With r2SCAN, we obtain for monoclinic KNO2 (010) [P2_1/c] (4.8 Å thick layer) an electron affinity (EA) of 2.18 eV.